Calculated properties

Compound  Space group  Functional  Result
Li2HgZnGa2S6  C2  hybrid DFT (HSE06)  theoretical E_g (direct) 2.91 eV; bandgap calculated with spin–orbit coupling (SOC) 2.90 eV; D_calc 4.06 g/cm^3; formation energy ΔE_cp relative to the most competing phases 21 meV per atom
(100)-oriented K3TaTe4 surface  No. 217  r2SCAN+rVV10  surface energy σ 0.27 J m-2
(010)-oriented Ni35IrTe24 surface  No. 6  DFT (r2SCAN)  surface energy σ 0.84 J m-2
Na2PaI6  Pnnm  r2SCAN+rVV10  D_calc 4.74 g/cm^3; formation energy ΔE_cp relative to the most competing phases 11 meV per atom; E_coh per atom 3.26 eV/atom